Simulation summary

compound & symmetry & system & functional & remark & ⟨d_NN⟩ [Å] \\
\hline
Cu6Ge2S & P-62m, no. 189 & same cell size and shape as Pd6Ge2S & r2SCAN meta-GGA & doubtful & 2.539 \\